Zr2Ga in I4/mcm was studied in MS2, where its density of states within about 0.4 eV of the Fermi level equals 0.978 states/eV per atom.